Calculations on cyclo[CH2CH2CH2CH2CH2]* → cyclo[CH2CH2CH2CH2CH]* + H* on Si-terminated C54-TiSi2(111) with harmonic transition-state theory on r²SCAN+rVV10//rev-vdW-DF2 (remark: the same calculation in rev-vdW-DF2 missed its lab check on barriers) yield a base-10 logarithm of the forward reaction rate constant in s⁻¹ at 200 °C of -2.9, a base-10 logarithm of the forward reaction rate constant in s⁻¹ at 300 °C of -0.4, a base-10 logarithm of the forward reaction rate constant in s⁻¹ at 400 °C of 1.4, a common logarithm of the rate constant of the back reaction in s⁻¹ per site, at 300 °C and unit coverages of 0.2 and a log10 of the reactive sticking probability at 300 °C of -12.8.

With r²SCAN, we obtain for the Σ5 (310)[001] symmetric tilt grain boundary in rutile SnO2 (remark: not checked against measurements) an interfacial energy of the grain boundary of 1.164 J/m^2 and an excess volume per unit area of 0.09 Å.

Calculations on an O atom (bonded to 1 In and 2 Zn; 2.49 Å from the defect) at interstitial H (charge -1; as H on metal; nearest metals Zn at 1.6 Å, In at 2.0 Å, Zn at 3.2 Å, Zn at 3.3 Å and In at 3.7 Å) in amorphous InGaZnO4 of low density (5.53 g/cm³) with r²SCAN (remark: such values missed their lab check; a learned potential made the glass; usually not the lowest form at this charge) yield a ¹⁷O quadrupole coupling C_Q (eQV_zz/h) of 5.54 MHz and an electric field gradient asymmetry parameter of 0.33.

With r²SCAN, we obtain for Cu diffusion by exchange with a vacancy in MoSi2 (I4/mmm, No. 139) (Si sublattice, paired with V_Si, rich limits at the elemental references or the onset of spontaneous vacancy formation, other compounds not considered) (remark: this method missed its lab check; may not be converged with the cell's size; a lower, disordered structure isn't counted; diffusion in real samples may be far faster) an activation energy of diffusion with equilibrium vacancies, Mo-rich of 2.75 eV and an activation energy of diffusion with equilibrium vacancies, Si-rich of 3.45 eV.

With B2GP-PLYP-D3(BJ)//ωB97X-D3(BJ), we obtain for the electron-induced loss of a singly charged iodine cation from gas-phase WI6 leaving neutral WI5 and 2 free electrons (remark: not checked against measurements; includes a large, rough spin-orbit shift; the neutral has a lower form) a thermochemical threshold at 0 K of 11.44 eV.

Calculations on Ru(EtCp)(dmpd) adsorbed on Ru(0001) precovered with 7.5 NH per nm² (1.59 nm² cell, dmpd: 2,4-dimethylpentadienyl) with optB88-vdW//rev-vdW-DF2 (remark: the same calculation in rev-vdW-DF2 missed its lab check on clean surfaces) yield a surface binding energy of the adsorbate, E_b (negative if bound) of -1.07 eV.

Calculations on gaseous Sn(O)H⁺ (singlet, rearranged, cation of: hydridooxotin) with ωB97X-D3(BJ) yield a Hirshfeld atomic charge of Sn of 1.09 e, a Hirshfeld atomic charge of O of -0.33 e and a Hirshfeld atomic charge of H of 0.24 e.

With binary-encounter-Bethe (BEB) theory on Hartree-Fock orbitals with an ωB97M-V threshold, we obtain for gaseous SnMe3(OAc) (name: (acetato)trimethyltin) (remark: not checked against measurements) a total electron ionization cross section at 10 eV of 0.0403 Å², a total electron ionization cross section at 12 eV of 0.480 Å², a total electron ionization cross section at 15 eV of 1.74 Å², a total electron ionization cross section at 20 eV of 5.92 Å², a total electron ionization cross section at 30 eV of 12.3 Å² and a total electron ionization cross section at 50 eV of 17.8 Å².

Calculations on gaseous ZrCl4(py) (name: tetrachloro(pyridine)zirconium) with ωB97M-V//ωB97X-D3(BJ) yield a C 2p character of the orbital vacated on vertical ionization of 90 %, a Cl 3p character of the orbital vacated on vertical ionization of 8 % and a r.m.s. radius of the orbital that loses an electron on vertical ionisation of 2.1 Å.

With r²SCAN, we obtain for the 108 O atoms in In2O3 with an amorphous structure (pristine, quenched model 4) (remark: not checked against measurements; a learned potential made the glass) a one-sigma scatter of initial-state 1s BE shifts among O atoms of 0.32 eV, a lowest initial-state O 1s BE shift relative to the site average of -0.93 eV and a ΔBE_max(O 1s) (initial-state approximation, referenced to the site average) of 0.60 eV.

Calculations on rutile TaO2 (r2SCAN lattice parameters and atomic positions) with r²SCAN + Boltzmann transport with a constant mean free path (remark: this method missed its lab check; the lattice has imaginary phonons at 295 K in one or more functionals; so anisotropic that a polycrystal's value can lie far from the mean) yield an apparent carrier conc. n_Hall at 295 K (from magnitude of avg. R_H) of 2.31 ×10²² cm⁻³ and a μ_Hall/ℓ (T = 295 K, MFP ℓ in nm) of 2.21 cm² V⁻¹ s⁻¹.

With r²SCAN, we obtain for an O atom (neighbours Zn at 1.86 Å (which has 3 O), In at 2.15 Å (6 O), In at 2.17 Å (6 O), In at 2.31 Å (5 O); 2.54 Å from the defect) at an O vacancy (charge 0; the missing O was bonded to 2 In, 1 Ga and 1 Zn; nearest metals Ga at 1.7 Å, In at 2.1 Å, In at 2.4 Å, Zn at 2.7 Å and Zn at 2.9 Å) in a-In–Ga–Zn–O with cation ratio In:Ga:Zn = 2:1:3 (remark: not checked against measurements; a learned potential made the glass; it may ionize in a larger cell; with the core hole its sign may differ) an initial-state O 1s core-level binding energy shift relative to the O average in the defect-free film of 0.47 eV and an initial-state ΔBE(O 1s) vs. the same atom without the defect of 0.34 eV.

With transition-state theory on rev-vdW-DF2//r²SCAN+rVV10, we obtain for dicarbonyl(cyclopentadienyl)(ethyl)ruthenium adsorbed on a full inhibitor layer of acetylacetone (enol) (bound by Hacac + NH2* → C5H7O2* + NH3; 3.4 per nm²) on a-Si3N4 with 4.3 NH2/nm² and 4.3 NH/nm² (in-plane cell area 1.16 nm²) (remark: not checked against measurements; one patch of a glass that a learned potential made; the slab has a lower form; with estimated vibrations) a lg(k_des/s⁻¹), molecular desorption, T = 150 °C of 12.3.

With r²SCAN+rVV10, we obtain for polar orthorhombic (Pca21) Hf0.5Zr0.5O2 with Sc on 6.25% of the cation sites and compensating vacancies on 1.56% of the O sites (clamped to the polar phase's (111) plane at -3% biaxial strain, in its own lowest orientation, one quasi-random Hf15Zr15Sc2O63 cell) a volume/cation of 32.39 Å³ and a mean of the two in-plane normal stresses (positive in tension) of -12.9 GPa.

With harmonic transition-state theory on r²SCAN+rVV10//rev-vdW-DF2, we obtain for the dissociation step Mo(NH2)(HF)F4(ad) → Mo(NH2)F4(ad) + HF(ad) on β-Mo2N(001) with mixed Mo/N termination (remark: the same calculation in rev-vdW-DF2 missed its lab check on barriers; may include the slab's own magnetism; the program warned about an electronic state; no saddle, as the path falls straight to the products; a reactant or product has no intact minimum; further bonds break past the saddle) a common logarithm of the rate constant of the back reaction in s⁻¹ per site, at 300 °C and unit coverages of -8.7.

With detailed balance with unit sticking on r²SCAN+rVV10//rev-vdW-DF2, we obtain for the AlH2I adsorbate on the Al/Ir-terminated IrAl(110) facet (remark: the same calculation in rev-vdW-DF2 missed its lab check on binding energies; a bond is so stretched that an adsorbate may be little more than its pieces) a log10(k_d/s⁻¹) for desorption at 200 °C of -27.8, a log10(k_d/s⁻¹) for desorption at 300 °C of -20.0 and a log10(k_d/s⁻¹) for desorption at 400 °C of -14.6.

With ωB97M-V//ωB97X-D3(BJ), we obtain for the gas-phase reaction between AlCl3 and SiH3 yielding AlCl2 and SiH3Cl by abstraction (remark: this method missed its lab check on activation energies; the saddle lies below the separated products) an enthalpy of the doublet transition state relative to the separated reactants at 298 K of 26.7 kJ/mol.

Calculations on the reaction C2H3O2* + H2 → AcOH + H* at a full inhibitor layer of acetic acid (bound by AcOH + OH* → C2H3O2* + H2O; 3.9 per nm²) on amorphous Ta2O5 with 4.7 OH per nm² (1.27 nm² cell) with rev-vdW-DF2//r²SCAN+rVV10 (remark: r2SCAN+rVV10 missed its lab check on layers' densities and losses; one patch of a glass that a learned potential made; the reference surface relaxed to a lower form; the slab has a lower form) yield a transition-state energy relative to the adsorbed state of 0.88 eV, an energy of the transition state with respect to the separated reactants of 0.79 eV, a reaction energy with the products still adsorbed, referenced to the separated reactants of 0.80 eV, an energy of the separated products relative to the separated reactants of 1.85 eV and an energy cost of desorbing the volatile by-product of 1.05 eV.

Calculations on gaseous LaI2 (name: lanthanum diiodide) with PBE0-D3(BJ)//ωB97X-D3(BJ) yield an IE_v of 5.90 eV.

With r²SCAN + SOC + a Boltzmann size-effect model, we obtain for Li2PtIn (F-43m) (averaged over orientations, single crystal with fully diffuse surfaces) (remark: not checked against measurements; its bulk resistivity comes from a calculation that missed its lab check) a thin-film resistivity at 295 K and 5 nm thickness of 18.5 μΩ-cm, a thin-film resistivity at 295 K and 10 nm thickness of 14.0 μΩ-cm, a thin-film resistivity at 295 K and 20 nm thickness of 11.7 μΩ-cm and a thin-film resistivity at 295 K and 50 nm thickness of 10.2 μΩ-cm.

With transition-state theory on HSE06-D3(BJ)//r²SCAN+rVV10, we obtain for the reaction SiH4(g) + H* → SiH3* + H2(g) (exchange with a surface group; the molecule's Si atom gives one of its own H atoms to the leaving group, and takes the surface's) at a surface Si atom on Si(001)-2x1:H (in-plane supercell area 2.36 nm²) (remark: not checked against measurements) a log10 of the number of barrier crossings per second per free site from the gas at 1 Torr, 400 °C of -10.9, a log10 of the number of barrier crossings per second per free site from the gas at 1 Torr, 600 °C of -7.0, a log10 of the number of barrier crossings per second per free site from the gas at 1 Torr, 800 °C of -4.6, a log10 of the number of barrier crossings per second per free site from the gas at 1 Torr, 1000 °C of -2.9, a lg(k/s⁻¹), adsorbed state → TS, at 400 °C of -4.0 and a lg(k/s⁻¹), adsorbed state → TS, at 600 °C of 0.1.

With LC-ωPBE-D3(BJ)/SMD//B3LYP-D4, we obtain for the Hf(OH)3-NHHf(OH)3 + OH⁻ reaction in water (Hf–N cleavage, cluster model of an oxidized Hf nitride surface) (hydrolytic pathway, 1 M etchant, 3 added explicit waters) (remark: this method missed its lab check; includes the metal's uptake of water; the metal may hold too few waters; forms with a further bridge, which can be much lower, were left out) a complexation free energy at 25 °C (reactant complex minus separated reactants) of -175.9 kJ/mol, a Gibbs free energy of activation for Hf–N bond cleavage at 25 °C relative to the separated reactants of -127.7 kJ/mol and a ΔG(separated reactants → product complex) at 25 °C of -200.3 kJ/mol.

With RPBE//r²SCAN+rVV10, we obtain for an inhibitor layer of trimethylamine (bound by NMe3 → C3H8N* + ½ H2) on bare tungsten(110) (in-plane cell area 1.48 nm²) (remark: r2SCAN+rVV10 missed its lab check on layers' densities and losses; its electronic state is in doubt) a stepwise reaction energy per added molecule for a coverage increase from 1.3 to 2 molecules/nm² of 0.26 eV, a stepwise reaction energy per added molecule for a coverage increase from 2 to 2.7 molecules/nm² of 0.30 eV, a stepwise reaction energy per added molecule for a coverage increase from 2.7 to 3.4 molecules/nm² of 1.41 eV and a stepwise reaction energy per added molecule for a coverage increase from 3.4 to 4 molecules/nm² of 1.87 eV.

With LAK on r²SCAN geometries, we obtain for an O atom (bonded to 3 In and 1 Zn; 3.46 Å from the defect) at an O vacancy holding one H (charge +1; as H on metal; the missing O was bonded to 4 In; nearest metals In at 2.0 Å, In at 2.3 Å, In at 2.4 Å, In at 2.4 Å and In at 3.4 Å) in amorphous In-Ga-Zn oxide (In:Ga:Zn = 3:1:2) (remark: such values missed their lab check; a learned potential made the glass; the structure isn't a minimum in HSE06; includes a lasting rearrangement of the glass) a ¹⁷O quadrupole coupling C_Q (eQV_zz/h) of -1.13 MHz.

Calculations on the aqueous-phase H2O2 oxidation of the Si(OH)2F-SiH3 cluster model of Si at its Si-Si bond (1 M etchant, +3 explicit H2O, multi-step oxidation) with ωB97M-V/SMD//B3LYP-D4 (remark: this method missed its lab check; the change with temperature is unreliable) yield an overall free-energy barrier ΔG‡ (80 °C, largest climb from the reactants or any earlier minimum) of 93.4 kJ/mol and a per-bond log10 TST rate (rate in s⁻¹) for 1 M etchant at T = 80 °C of -1.0.

With HSE06 on r²SCAN+rVV10 geometries, we obtain for Hf0.5Zr0.5O2 in the polar orthorhombic Pca2_1 phase (ε = +3% (biaxial), (001) film, Hf16Zr16O64 SQS supercell, uniform P reversal, spacer and polar layers trading places) (remark: not checked against measurements; the path passes a structure below both polar states; may be too low, as this method's own top may lie elsewhere) an energy barrier to polarisation reversal, ΔE_b of 1.1 meV per formula unit.

Calculations on the gas-phase dissociative electron attachment e⁻ + AsH2(OSiMe3) → AsH2⁻ + OSiMe3 with ωB97M-V//ωB97X-D3(BJ) (remark: not checked against measurements) yield a thermochemical threshold at 0 K of 2.21 eV.

Calculations on the reaction Al(CH3)3* → Al(CH3)2* + CH3* on Al/Ni-terminated NiAl(110) precovered with 7.5 CH3 per nm² (slab cell with a surface area of 0.94 nm²) with harmonic transition-state theory on optB88-vdW//rev-vdW-DF2 (remark: the same calculation in rev-vdW-DF2 missed its lab check on clean surfaces' barriers; the barrier may be too high, as the path starts above the reactants' lowest state; the saddle has no imaginary mode on a rigid slab; may be too fast, as any rise to the separated fragments isn't counted) yield a base-10 logarithm of the forward reaction rate constant in s⁻¹ at 200 °C of -3.9, a base-10 logarithm of the forward reaction rate constant in s⁻¹ at 300 °C of -1.5, a base-10 logarithm of the forward reaction rate constant in s⁻¹ at 400 °C of 0.1 and a log10 of the reactive sticking coefficient at 300 °C, neglecting site blocking by the layer of -12.5.

Calculations on the point defect Be_Ga in beta-Ga2O3 (C2/m, No. 12) (4i site, CN = 4 (O), mean d = 1.85 Å) with DD-RSH-CAM yield a Be–O nearest-neighbour bond length for charge 0 of 1.61 Å, a displacement of Be from the lattice site in charge state 0 of 0.27 Å, a Be–O nearest-neighbour bond length for charge -1 of 1.65 Å and a displacement of Be from the lattice site in charge state -1 of 0.08 Å.

Calculations on CH3CH2CH2CH(ads) on TiSi(210) (Si-term., b < c < a) with optB88-vdW//rev-vdW-DF2 (remark: the same calculation in rev-vdW-DF2 missed its lab check) yield a formation energy (reference species: CH4(g), H2(g)) of 2.11 eV.

With HSE06, we obtain for polar Pca2₁ ZrO2 with cation-site fractions of 12.5% In and 12.5% Ta (stress-free, one Zr24In4Ta4O64 SQS, monodomain, 1 = long axis, 3 = polarization direction with fluorite as the nonpolar reference) (remark: not checked against measurements) a C11 of 256 GPa, a C22 of 378 GPa, a C33 of 369 GPa, a C23 of 121 GPa, a C13 of 63 GPa and a C12 of 100 GPa.

With GGA-PBEsol, we obtain for Sr4Hf3O10 (P21/c) (remark: the Ruddlesden-Popper cell can't hold tilts that may lower it) a static ε_r (at 0 K) of 26.2.